Simulation summary

Co3 Mg4 Rh1 Si2 [Amm2] was studied in OFR2 (remark: doubtful: it includes the strain energy of another functional's geometry), where its energy of mixing from Mg2Co2Si and Mg2Rh2Si in the P4/mbm structure equals 7.184 meV/atom.